Simulation summary

optB88-vdW//rev-vdW-DF2 gives the reaction Ni(CH3CH(CH2)CH3)Cl* + H* → NiCl* + CH3CH(CH3)CH3* on Al-terminated Ni2Al3(10-11) (remark: the same calculation in rev-vdW-DF2 missed its lab check; the path may rise further; only an estimate, as no saddle converged) a barrier height from the separately adsorbed reactants of 1.09 eV.
RPBE gives diffusion of the interstitial C along the coincidence interface of tetragonal MoSi2(110) with N-terminated WC-type TaN(0001) (matched at 4:9 surface cells, rotated by 0.1°, TaN strained by 2.8% and 2.5%) (remark: the same calculation in r2SCAN missed its lab check; an idealized interface; metastable, as the host can rebuild around the defect; some host atoms leave their sites in the lowest form) an activation energy for migration along [1̄11] of 1.45 eV, an in-plane migration barrier perpendicular to [1̄11] of 1.45 eV, a lowest-direction migration energy relative to bulk of 1.08 eV and a migration barrier in the easiest direction minus the bulk's, plus the segregation energy of -1.82 eV.
PBEsol ΔSCF on r2SCAN+rVV10 geometries predicts that a surface Hf atom (bonded to 4 O, 2 F and H; 1.1 Å below the adsorbate-free surface's top heavy atom) beside intact adsorbed Si2H6 on surface-fluorinated monoclinic HfO₂(001) bearing 7.6 bridging fluorine atoms per square nanometer (coverage 0.95 per nm²) (remark: its lab check passed, but had no case like this; one of several forms of this termination; the surface is metastable, as it has a lower form; less sure for a transition metal in a compound) has a XPS chemical shift of Hf 4f7/2 from the substrate component of 0.09 eV.
TASK on r2SCAN+rVV10 geometries predicts that a shorted capacitor of polar (Pca21) Hf0.5Zr0.5O2 (001) between C-ended TaC(111) electrodes (8 cation planes thick, ordered alloy, rock-salt TaC strained to fit the film, single domain, polarization counted from cubic fluorite) (remark: the same calculation in r2SCAN+rVV10 missed its lab check; an electrode reconstructed; an interface reacted; includes any change in the interface's bonding) has a Φn(P away from electrode) − Φn(P toward electrode) of -0.57 eV.
r2SCAN predicts that Hf on Al's site next to interstitial H in α-Al2O3 (R-3c) (in its lowest form at each charge) (remark: the pair may not be bound; not checked against measurements) has a ΔV_rel (q = +2, EF = EV) of 16.6 Å³, a relaxation volume in charge state +2 with the Fermi level at the conduction band minimum of 32.5 Å³, a change in formation energy per unit tensile biaxial strain in the (001) plane for charge state +2 with the Fermi level at the valence band maximum of -145 meV/%, a lowest slope of formation energy vs. tensile strain among defect orientations, uniaxial stress along [100], charge +2, Fermi level at the valence band maximum of -77 meV/% and a formation energy change per unit tensile strain under [100] uniaxial stress, highest value over orientations, q = +2, EF at the valence band maximum of -8 meV/%.
r2SCAN+rVV10 predicts that the reaction S-S + H2O → S-OH + H-S of one molecule with one S-S bond in amorphous GeS2 (at one 2.06 Å bond picked as typical, with the attacked S bonded to 1 S and 1 Ge, and the leaving S to 1 S and 1 Ge at an angle of 102° to the bond) (remark: this method missed its lab check on reaction energies; a learned potential made the glass) has a ΔGr (T = 25 °C, pi = 1 bar for every gas) of 1.05 eV, a ΔGr (T = 400 °C, pi = 1 bar for every gas) of 1.61 eV and a ΔGr (T = 900 °C, pi = 1 bar for every gas) of 2.30 eV.
HSE06 gives a Bi_Y center in cubic yttria (Ia3̄) (charge -1, spin 1/2, on the Y site with 6 O at a mean 2.28 Å, about C3 symmetry, nucleus: O with 3 Y at 2.19 to 2.28 Å, 2.61 Å from the atom with the most spin, mean of 3 alike) (remark: this charge is never the stable one) a smallest-magnitude principal value of the ¹⁷O hyperfine tensor of -25.8 MHz, an oxygen-17 hyperfine interaction tensor eigenvalue with the middle absolute value of -25.8 MHz, a ¹⁷O HFC principal value Aii (greatest in magnitude) of -42.1 MHz and a core-polarization contribution to the ¹⁷O isotropic hyperfine coupling constant of 3.94 MHz.
r2SCAN predicts that an In atom (bonded to 6 O; 1.88 Å from the defect) at an O vacancy (charge +2; the missing O was bonded to 3 In and 1 Ga; nearest metals In at 1.9 Å, In at 2.2 Å, Ga at 2.4 Å, In at 2.6 Å and In at 3.3 Å) in amorphous indium-gallium oxide (3:1 In:Ga) (remark: not checked against measurements; a learned potential made the glass; without the cell's charged background, about 0.2 eV higher per unit of positive charge; with the core hole its sign may differ) has an In 1s binding energy shift in the initial-state approximation, relative to the In mean in the pristine film of 0.73 eV and an initial-state ΔBE(In 1s) vs. the same atom without the defect of 0.80 eV.
ωB97X-D3(BJ) gives a ligand-exchange intermediate for SnCl₂(g) + AlI₃(g) → SnClI(g) + AlClI₂(g) (singlet, with both the old and the new bonds) a length of the Sn–Cl bond that is cleaved in the reaction of 2.64 Å, a Mayer bond order of the reaction's scissile Sn–Cl bond of 0.49, a length of the Al–I bond that is cleaved in the reaction of 2.60 Å, a Mayer bond order of the reaction's scissile Al–I bond of 0.73, a r_Sn–I (bond formed during the reaction) of 2.88 Å and a tin-iodine bond order from Mayer analysis for the bond that the reaction forms of 0.66.
r2SCAN+rVV10//rev-vdW-DF2 gives the reaction CH3CH2I* → CH2CH2I* + H* on Mo(110) precovered with 3.6 PF3 per nm² (1.12 nm² cell) (remark: the same calculation in rev-vdW-DF2 missed its lab check on clean surfaces' barriers; any barrier to entering the layer is left out; the saddle is mainly another motion than the bond's breaking; further bonds break past the saddle) a transition-state level on the energy profile, with the gas-phase reactant as zero of -1.62 eV.
rev-vdW-DF2 gives the band of the in-plane vibration of H bonded to three Ru (the lower in wavenumber of 2 such; one mode per cell) at the reacting site after the step MeOH → OMe* + H* (MeOH dissociates at a bond to H) on Ru(0001) + 1/4 ML O (hcp hollows, 2×2) (1.0 nm² cell) (remark: such values missed their lab check in r2SCAN+rVV10; the product may have lower forms) a harmonic frequency ω of 687 cm^-1.
DD-PBE0 predicts that interstitial F in amorphous Ga-Zn oxide (Ga:Zn = 2:1) (mean over sites, Fermi level at the conduction band minimum, against ½F2) (remark: a learned potential made the glass; not checked against measurements) has a defect formation energy, q = -1 of -4.22 eV.
r2SCAN-D4//ωB97X-D3(BJ) gives the gas-phase ligand-exchange reaction WHCl₄ + BH₃ → WH₂Cl₃ + BH₂Cl (remark: not checked against measurements; a structure keeps a stray imaginary mode; strong spin-orbit coupling is left out) an enthalpy of reaction at 298 K of -17.0 kJ mol⁻¹.
LDA predicts that wurtzite-structure ZnO with 50% of its cation sites occupied by Ca (stress-free, one quasi-random Zn24Ca24O48 cell, single domain) (remark: the same calculation in r2SCAN+rVV10 missed its lab check) has a d33,f piezo coefficient of a clamped thin film (c-axis direction) of 24.87 pm/V.
rev-vdW-DF2 predicts that the reaction Ir(EtCp)(cod)* → Ir(EtCp)* + cod* on Ir(211) precovered with 7.7 O per nm² (1.82 nm² cell, cod: 1,5-cyclooctadiene) (remark: this method missed its lab check on clean surfaces' barriers; the clean surface was searched harder than the layer; it binds differently on the clean surface) has a TS energy shift, covered minus clean surface, gas-referenced of 2.69 eV.
transition-state theory on HSE06-D3(BJ)//r2SCAN+rVV10 gives the etch step (*N)SiF3 + HF(g) + H2O(g) → *NH + H2O(g) + SiF4(g) (HF breaking the last Si-N back bond, with H2O as the proton's relay; once the site has reacted with 2 HF) on amorphous Si₃N₄ surface bearing 4.3 fluorine atoms and 4.3 NH groups per square nanometer (at the Si that starts bonded to F at 1.57, F at 1.57, F at 1.58 and N at 1.68 Å, whose 1.68 Å bond breaks, 1.16 nm² cell) (remark: r2SCAN+rVV10 missed its lab check on barriers; a higher saddle may lie on the way; its edge-sharing tetrahedra may be unusually reactive; one patch of a glass that a learned potential made; one site of one small amorphous model; the reference surface relaxed to a lower form; the surface is metastable, as it has a lower form) a log10 k (k in s⁻¹, reaction from the adsorbed state, 25 °C) of -8.5, a log10 k (k in s⁻¹, reaction from the adsorbed state, 250 °C) of -0.7 and a log10 k (k in s⁻¹, reaction from the adsorbed state, 600 °C) of 3.4.